{"formula": "the reaction Mo(NH2)F6* → Mo(NH2)F5* + F* on Mo/N-terminated β-Mo2N(001)", "xc": "RPBE//rev-vdW-DF2", "remark": "the program warned about an electronic state", "activation barrier from the adsorbed reactant [eV]": 0.02}
{"formula": "clean InN(0001) with a 2×2 In-adatom reconstruction", "case": "neutral C atom on N's site, surface supercell of 1.30 nm²", "xc": "RPBE//r2SCAN+rVV10", "remark": "r2SCAN+rVV10 missed its lab check; its electronic state is in doubt; the polar slab has an unscreened field", "segregation energy from the sixth atomic layer to the second atomic layer (negative if favourable) [eV]": -0.70, "segregation energy from the sixth atomic layer to the fourth atomic layer (negative if favourable) [eV]": -0.23}
{"formula": "gas-phase formation of SiCl₃CH₂CH₃ and AlH(C₂H₅)₂ from SiHCl₃ and Al(C₂H₅)₃ via ligand exchange", "xc": "transition-state theory with Eckart tunneling on r2SCAN-D4//ωB97X-D3(BJ)", "remark": "not checked against measurements", "log10 of the rate constant in cm³ molecule⁻¹ s⁻¹ (100 °C, high-pressure limit)": -25.6, "log10 of the rate constant in cm³ molecule⁻¹ s⁻¹ (200 °C, high-pressure limit)": -23.6, "log10 of the rate constant in cm³ molecule⁻¹ s⁻¹ (300 °C, high-pressure limit)": -22.3, "log10 of the rate constant in cm³ molecule⁻¹ s⁻¹ (400 °C, high-pressure limit)": -21.3}
{"formula": "an adatom of Au on free-standing monolayer SnSe (puckered)", "xc": "dielectric-dependent range-separated hybrid r2SCAN", "remark": "the defect holds the carrier little better than the perfect sheet does; the same atoms are lower as another defect; an unsure charge correction; such values missed their lab check", "transition level above valence band (-1/-2) [eV]": 2.23, "transition level below conduction band (-1/-2) [eV]": -0.04, "transition level relative to the vacuum level (-1/-2) [eV]": -2.85}
{"formula": "gas-phase reaction Pt(C2H4)(CO)3 → Pt(C2H4)(CO)2 + CO", "xc": "ωB97M-V//PBE0-D3(BJ)", "remark": "not checked against measurements", "bond dissociation enthalpy at 298 K [kJ/mol]": 4.9, "Gibbs energy of reaction at 298 K and 1 bar [kJ/mol]": -33, "Gibbs energy of reaction at 500 K and 1 bar [kJ/mol]": -61, "Gibbs energy of reaction at 700 K and 1 bar [kJ/mol]": -88}
{"formula": "methylated amorphous SiO2 (a model of SiOCH), with 2.8 Si-CH3 and 1.4 OH per nm²", "case": "reaction O-H* + Ru(tmm)(CO)3 → O-Ru(CO)3(tmm·H)* (Ru(tmm)(CO)3 = tricarbonyl(trimethylenemethane)ruthenium) at a full inhibitor layer of tris(dimethylamino)(methyl)silane (bound by SiMe(NMe2)3 + H* → SiC5H15N2* + C2H7N; 0.7 per nm²), 1.45 nm² cell, gas at 10 Pa", "xc": "transition-state theory on ωB97M-V//r2SCAN+rVV10", "remark": "not checked against measurements; one patch of a glass that a learned potential made; the product can fall back, so it assumes a further step that takes 1 s; the slab may have a lower form; with estimated vibrations", "log10 of the net rate per site in s⁻¹, ignoring competing reactions (150 °C)": -17.4, "log10 of the net rate per site in s⁻¹, ignoring competing reactions (250 °C)": -16.3, "log10 of the net rate per site in s⁻¹, ignoring competing reactions (350 °C)": -15.9}
{"formula": "TiN (100), bare", "case": "tricarbonyl(trimethylenemethane)ruthenium adsorbed on a full inhibitor layer of trichloro(propyl)silane (bound by Si(nPr)Cl3 → SiC3H7Cl2* + Cl*; 1.7 per nm²), less one molecule per cell,, supercell area of 1.78 nm²", "xc": "r2SCAN+rVV10", "remark": "its electronic state is in doubt", "shortest distance from the molecule's O to the surface's Ti [Å]": 2.44, "height of the precursor's Ru above the undisturbed layer's top heavy atom [Å]": -1.8, "net Bader charge of the adsorbed molecule [e]": -0.07}
{"formula": "InGaZnO₄ (amorphous, quench rate = 270 K/ps)", "case": "Ga atom (bonded to 5 O at 1.81 to 2.12 Å), pristine, quenched model 4", "xc": "HSE06 on r2SCAN geometries", "remark": "such values missed their lab check; a learned potential made the glass; the sign means little, as η is near 1", "quadrupole coupling C_Q of ⁷¹Ga [MHz]": -21.7}
{"formula": "gaseous SF2Cl⁺", "case": "singlet, cation of: chlorodifluorosulfur", "xc": "ωB97X-D3(BJ)", "zero-point energy [eV]": 0.226}
{"formula": "zincblende Al₀.₆₇Sc₀.₃₃N with 6.25% Ge and 2.08% charge-compensating vacancies on the cation sublattice", "case": "zero stress, one Al₂₈Sc₁₆Ge₃N₄₈ special quasirandom structure (SQS)", "xc": "LDA", "remark": "not checked against measurements", "energy relative to the wurtzite phase [meV per formula unit]": 101.8}
{"formula": "Zn_3 cluster supported on a WSe₂ monolayer", "case": "lowest-energy geometry found, no chemical reaction with the support", "xc": "rev-vdW-DF2", "remark": "the same calculation in r2SCAN+rVV10 missed its lab check", "binding energy per atom against isolated adatoms (positive if bound) [eV]": 0.12, "energy to detach one atom as an isolated adatom [eV]": 0.28, "energy per atom relative to the bulk metal [eV]": 0.84, "binding energy per atom against free atoms (positive if bound) [eV]": 0.27}
{"formula": "gaseous RhCp(CO)(OH2)", "xc": "PBE0-D3(BJ)", "shortest Rh-C distance (centre to ligand) [Å]": 1.812, "longest Rh-C distance (centre to ligand) [Å]": 2.312, "Rh-O distance (centre to ligand) [Å]": 2.206, "intrinsic atomic orbital charge on the central Rh [e]": 0.49, "Bader charge on the central Rh [e]": 0.43}